DFT results

r²SCAN+rVV10 run on ZnAl2Se4(100) deposited on BaMoO4(001) finished: work of separation = 0.206 J/m^2, shortest film–substrate distance = 3.16 angstrom, interfacial dipole = -0.397 eV
r²SCAN+rVV10 run on RbBr(100) deposited on BaS3(001) finished: work of separation = 0.169 J/m^2, shortest film–substrate distance = 3.40 angstrom, interfacial dipole = -0.291 eV
r²SCAN+rVV10 run on CuS(0001) deposited on HfN(100), fit 2 finished: work of separation = 3.77 J/m^2, shortest film–substrate distance = 2.41 angstrom, work function of the film minus that of the substrate = 1.38 eV
DFT-r2SCAN run on Pd in Cu at 400 K finished: Gibbs free energy of grain boundary segregation = -0.204 eV, lowest site segregation energy ΔE_seg = -0.374 eV, solute misfit volume = 4.03 Å^3
DFT-r2SCAN run on Ag in contact with InGaAs2(001) finished: interfacial energy = 0.794 J/m^2
DFT-r2SCAN run on V-phase AlSc2Si2 finished: volume = 17 Å^3/atom
r²SCAN+rVV10 with HSE06 band edges run on LaS(100) contact to ScVO4(110) (remark: this method failed a lab check: a barrier's change between two metals on one substrate) finished: n-type SBH = 0.444 eV, p-type SBH = 3.70 eV
DFT-r2SCAN run on Bi/ZrO2 (remark: a learned potential made the glass; this method failed a lab check: effective work function on HfO₂) finished: effective gate work function φm,eff = 4.35 eV